DFT results

According to r2SCAN+rVV10, a-Se0.55Te0.32Ga0.13 (remark: a learned potential made the glass) has a density ρ of 4.97 g cm⁻³. At the r2SCAN with HSE06's shift level, a-Se0.68Sb0.16Si0.16 (remark: a learned potential made the glass; this method failed a lab check: Tauc gap, between like materials) shows a calculated optical band gap (Tauc) of 1.710 eV.